Computed values

- HfRuP (space group P-62m): r2SCAN Hf 5d projected DOS at the Fermi level (states/eV per Hf atom) 0.86, Ru 4d projected DOS at the Fermi level (states/eV per Ru atom) 0.87, P 3p projected DOS at the Fermi level (states/eV per P atom) 0.20
- Y2PdZn3Al4 (space group P-4m2): r2SCAN Y 4d projected DOS at the Fermi level (states/eV per Y atom) 0.83, Pd 4d projected DOS at the Fermi level (states/eV per Pd atom) 0.22, Zn 3d projected DOS at the Fermi level (states/eV per Zn atom) 0.016, Al 3p projected DOS at the Fermi level (states/eV per Al atom) 0.33
- Li2SrYF8 (space group I-4): r2SCAN Sr 4d projected DOS at the Fermi level (states/eV per Sr atom) 0.036, Y 4d projected DOS at the Fermi level (states/eV per Y atom) 0.020, F 2p projected DOS at the Fermi level (states/eV per F atom) 1.26
- CaLa5Pt6 (space group Immm): r2SCAN Ca 3d projected DOS at the Fermi level (states/eV per Ca atom) 0.22, La 5d projected DOS at the Fermi level (states/eV per La atom) 0.61, La 4f projected DOS at the Fermi level (states/eV per La atom) 0.078, Pt 5d projected DOS at the Fermi level (states/eV per Pt atom) 0.17
- La2Cu3SnGe4 (space group P-4m2): r2SCAN Ge 4p projected DOS at the Fermi level (states/eV per Ge atom) 0.23
- EuC2 (space group I4/mmm): r2SCAN Eu 5d projected DOS at the Fermi level (states/eV per Eu atom) 0.088, Eu 4f projected DOS at the Fermi level (states/eV per Eu atom) 2.24, C 2p projected DOS at the Fermi level (states/eV per C atom) 0.053
- Sr3CuGe2 (space group Pnma): r2SCAN Sr 4d projected DOS at the Fermi level (states/eV per Sr atom) 0.31, Cu 3d projected DOS at the Fermi level (states/eV per Cu atom) 0.24, Ge 4s projected DOS at the Fermi level (states/eV per Ge atom) 0.010, Ge 4p projected DOS at the Fermi level (states/eV per Ge atom) 1.06
- Sc4Mg3Zn (space group P4/mmm): r2SCAN Sc 3d projected DOS at the Fermi level (states/eV per Sc atom) 1.25, Zn 3d projected DOS at the Fermi level (states/eV per Zn atom) 0.022
- HfRhPdSn (space group F-43m): r2SCAN Hf 5d projected DOS at the Fermi level (states/eV per Hf atom) 0.65, Rh 4d projected DOS at the Fermi level (states/eV per Rh atom) 0.52, Pd 4d projected DOS at the Fermi level (states/eV per Pd atom) 0.36, Sn 5s projected DOS at the Fermi level (states/eV per Sn atom) 0.033, Sn 5p projected DOS at the Fermi level (states/eV per Sn atom) 0.40
- CrPd6Au2 (space group P42/mnm): r2SCAN Cr 3d projected DOS at the Fermi level (states/eV per Cr atom) 1.82, Pd 4d projected DOS at the Fermi level (states/eV per Pd atom) 1.09, Au 5d projected DOS at the Fermi level (states/eV per Au atom) 0.27
- Tl3InU2Se6 (space group C2/m): r2SCAN+rVV10 Tl 6s projected DOS at the Fermi level (states/eV per Tl atom) 0.005, Tl 6p projected DOS at the Fermi level (states/eV per Tl atom) 0.089, In 5s projected DOS at the Fermi level (states/eV per In atom) 0.48, In 5p projected DOS at the Fermi level (states/eV per In atom) 0.017, U 6d projected DOS at the Fermi level (states/eV per U atom) 0.25, U 5f projected DOS at the Fermi level (states/eV per U atom) 0.73
- Sn6SbAs2Te3 (space group C2/m): r2SCAN+rVV10 Te 5s projected DOS at the Fermi level (states/eV per Te atom) 0.019, Te 5p projected DOS at the Fermi level (states/eV per Te atom) 0.55
- CaPd4CuSn2 (space group R-3m): r2SCAN Ca 3d projected DOS at the Fermi level (states/eV per Ca atom) 0.29, Pd 4d projected DOS at the Fermi level (states/eV per Pd atom) 0.28, Cu 3d projected DOS at the Fermi level (states/eV per Cu atom) 0.17, Sn 5s projected DOS at the Fermi level (states/eV per Sn atom) 0.080, Sn 5p projected DOS at the Fermi level (states/eV per Sn atom) 0.54
- Hf4Ir3Pd (space group Pm): r2SCAN Hf 5d projected DOS at the Fermi level (states/eV per Hf atom) 0.89, Ir 5d projected DOS at the Fermi level (states/eV per Ir atom) 0.27, Pd 4d projected DOS at the Fermi level (states/eV per Pd atom) 0.18
- Sr4GaGe3 (space group Pmm2): r2SCAN Sr 4d projected DOS at the Fermi level (states/eV per Sr atom) 0.25, Ga 4s projected DOS at the Fermi level (states/eV per Ga atom) 0.010, Ga 4p projected DOS at the Fermi level (states/eV per Ga atom) 0.47, Ge 4s projected DOS at the Fermi level (states/eV per Ge atom) 0.013, Ge 4p projected DOS at the Fermi level (states/eV per Ge atom) 0.14
- Zr2NbAl (space group Cmcm): r2SCAN Zr 4d projected DOS at the Fermi level (states/eV per Zr atom) 0.69, Nb 4d projected DOS at the Fermi level (states/eV per Nb atom) 1.00, Al 3p projected DOS at the Fermi level (states/eV per Al atom) 0.38
- SrAg4As2 (space group R-3m): r2SCAN Sr 4d projected DOS at the Fermi level (states/eV per Sr atom) 0.12, Ag 4d projected DOS at the Fermi level (states/eV per Ag atom) 0.015, As 4s projected DOS at the Fermi level (states/eV per As atom) 0.003, As 4p projected DOS at the Fermi level (states/eV per As atom) 0.12
- Ca3GdTi4O12 (space group Pm): r2SCAN+U Ca 3d projected DOS at the Fermi level (states/eV per Ca atom) 0.013, Gd 5d projected DOS at the Fermi level (states/eV per Gd atom) 0.018, Gd 4f projected DOS at the Fermi level (states/eV per Gd atom) 0.046, Ti 3d projected DOS at the Fermi level (states/eV per Ti atom) 0.68, O 2p projected DOS at the Fermi level (states/eV per O atom) 0.021
- LaAuGe2 (space group Cmcm): r2SCAN La 5d projected DOS at the Fermi level (states/eV per La atom) 0.41, La 4f projected DOS at the Fermi level (states/eV per La atom) 0.085, Au 5d projected DOS at the Fermi level (states/eV per Au atom) 0.082, Ge 4s projected DOS at the Fermi level (states/eV per Ge atom) 0.047, Ge 4p projected DOS at the Fermi level (states/eV per Ge atom) 0.22
- Y3Pd7Ge4 (space group C2/m): r2SCAN Y 4d projected DOS at the Fermi level (states/eV per Y atom) 0.63, Pd 4d projected DOS at the Fermi level (states/eV per Pd atom) 0.29, Ge 4s projected DOS at the Fermi level (states/eV per Ge atom) 0.035, Ge 4p projected DOS at the Fermi level (states/eV per Ge atom) 0.56
- CaPtIn6 (space group P4/mmm): r2SCAN Ca 3d projected DOS at the Fermi level (states/eV per Ca atom) 0.22, Pt 5d projected DOS at the Fermi level (states/eV per Pt atom) 0.14, In 5s projected DOS at the Fermi level (states/eV per In atom) 0.050, In 5p projected DOS at the Fermi level (states/eV per In atom) 0.28
- Ta2InC (space group P63/mmc): r2SCAN Ta 5d projected DOS at the Fermi level (states/eV per Ta atom) 0.68, In 5s projected DOS at the Fermi level (states/eV per In atom) 0.005, In 5p projected DOS at the Fermi level (states/eV per In atom) 0.12, C 2p projected DOS at the Fermi level (states/eV per C atom) 0.062
- Ca2Pd5Zn2In (space group P4/mbm): r2SCAN Ca 3d projected DOS at the Fermi level (states/eV per Ca atom) 0.20, Pd 4d projected DOS at the Fermi level (states/eV per Pd atom) 0.16, Zn 3d projected DOS at the Fermi level (states/eV per Zn atom) 0.006, In 5s projected DOS at the Fermi level (states/eV per In atom) 0.074, In 5p projected DOS at the Fermi level (states/eV per In atom) 0.64
- ScZn2Ga (space group P4/mmm): r2SCAN Sc 3d projected DOS at the Fermi level (states/eV per Sc atom) 1.16, Zn 3d projected DOS at the Fermi level (states/eV per Zn atom) 0.016, Ga 4s projected DOS at the Fermi level (states/eV per Ga atom) 0.015, Ga 4p projected DOS at the Fermi level (states/eV per Ga atom) 0.45